DFT results

When Co(acac)2 adsorbed on Al/Co-terminated CoAl(110) precovered with 5.0 CH3 per nm² (1.6 nm² cell, acac: acetylacetonate) is calculated with RPBE//rev-vdW-DF2 (remark: the same calculation in rev-vdW-DF2 missed its lab check on clean surfaces), the adsorption energy (negative if bound) is 0.42 eV.